First-principles data

Crystal & Space group & Functional & Highest polar longitudinal frequency [cm-1] \\
\hline
quartz-type BPO$_{4}$ & P3$_{1}$21 & r2SCAN & 1305 \\
tetragonal Ga$_{2}$MgTe$_{4}$ & I$\bar{4}$ & r2SCAN and r2SCAN+rVV10 & 272 \\
triclinic InPdF$_{6}$ & P$\bar{1}$ & r2SCAN and HSE06 & 628 \\
LaAgSeS & R-3m & r2SCAN and r2SCAN+rVV10 & 298 \\
orthorhombic VMnO$_{4}$ & Imma & r2SCAN+U and HSE06 & 911 \\
AgC12N2H8Cl & C2 & r2SCAN and r2SCAN+rVV10 & 3163 \\
orthorhombic YOS & Cmce & r2SCAN & 554 \\
ZrI4 & C2/c & r2SCAN and r2SCAN+rVV10 & 243 \\
tetragonal Au$_{2}$BaO$_{4}$ & I4$_{1}$/a & r2SCAN & 669 \\
Ba2PbB6O12 & R-3c & r2SCAN & 1504 \\
monoclinic CrGaO$_{3}$ & C2/c & r2SCAN+U and HSE06 & 803 \\
Fe2P-type BaCl$_{2}$ & - & r2SCAN and r2SCAN+rVV10 & 231 \\
tetragonal Bi$_{2}$EuO$_{4}$Br & P4/mmm & r2SCAN and HSE06 & 524 \\
monoclinic C$_{4}$H$_{4}$O$_{4}$N$_{2}$ & P2$_{1}$/c & r2SCAN and r2SCAN+rVV10 & 3229 \\
hexagonal La$_{3}$WO$_{9}$B & P6$_{3}$ & r2SCAN & 1321 \\
zuktamrurite (FeP$_{2}$) & - & r2SCAN & 498 \\
rubidium palladium uranium sulfide Rb₂Pd₃US₆ & #69 & r2SCAN+U and PBEsol+U & 348 \\
monoclinic AlGa$_{2}$AsTe$_{3}$ & Cm & r2SCAN and r2SCAN+rVV10 & 377 \\
Ba2AgInO4 & P4/mmm & r2SCAN & 691 \\
spinel Al$_{2}$HgS$_{4}$ & - & r2SCAN & 453 \\
monoclinic NiCu$_{2}$O$_{4}$ & C2/c & r2SCAN+U and HSE06 & 711 \\
monoclinic CaSr$_{2}$BaSe$_{4}$ & P2/m & r2SCAN and r2SCAN+rVV10 & 219 \\
elpasolite ScNaCs$_{2}$F$_{6}$ & Fm$\bar{3}$m & r2SCAN & 514 \\
trigonal Sc$_{4}$Y$_{2}$S$_{9}$ & P$\bar{3}$c1 & r2SCAN & 392 \\
rhombohedral PdZnF$_{6}$ & R$\bar{3}$ & r2SCAN & 646 \\
monoclinic GdKGeS$_{4}$ & P2$_{1}$ & r2SCAN+rVV10 and HSE06 & 447 \\
cubic Co$_{2}$MgS$_{4}$ & Fd$\bar{3}$m & r2SCAN & 415 \\
tetragonal BiSr$_{4}$PO & I4mm & r2SCAN and r2SCAN+rVV10 & 366 \\
tetragonal ThNI & P4/nmm & r2SCAN and r2SCAN+rVV10 & 619 \\
orthorhombic AlCuLa$_{2}$S$_{5}$ & Cmc2$_{1}$ & r2SCAN & 443 \\
triclinic NbCuO$_{3}$F & P$\bar{1}$ & r2SCAN and HSE06 & 1019 \\
Nd4Ni3O8 & I4/mmm & r2SCAN+U and PBEsol+U & 611 \\